Computed values

HISS run on TlInZnSiTe4 (space group I222), +0.5% uniaxial strain along [100] (remark: without LO-TO splitting) finished: top zone-centre optical mode = 371 cm⁻¹
r²SCAN run on intermetallic Nb5W (space group C2/m, No. 12) finished: density of states N(E) averaged over approximately EF ± 0.2 eV = 1.190 states/eV per atom
PBEsol run on BaBO3 (space group P1, No. 1), at p = 3 GPa (remark: without LO-TO splitting) finished: top zone-centre optical mode = 1408 cm⁻¹
HISS run on sodium nickel oxide Na2NiO2 (space group R-3m, No. 166), at the lattice parameters of Ag2NiO2 (remark: doubtful: it relaxed to a cell whose proportions differ from the given one's by over 8%) finished: theoretical energy gap = 0.00 eV
r²SCAN run on rubidium potassium magnesium arsenide RbKMg2As2 (space group P4mm, No. 99) finished: V/N = 27.8 Å^3/atom
HISS run on zinc lead phosphide ZnPbP2 (space group I-42d, No. 122), +3% equibiaxial strain in (001) finished: theoretical Eg (direct) = 0.711 eV, elastic strain energy = 13.89 meV/atom, avg. in-plane stress (+ = tension) = 3.189 GPa
HSE06 run on potassium cadmium indium telluride KCd2InTe4 (space group I-42m, No. 121) finished: enthalpy of formation = -0.63 eV atom⁻¹
r²SCAN run on CeZrPd2Sb2 (space group P-3m1) (remark: not the ground state; doubtful) finished: V/N = 22.1 Å^3/atom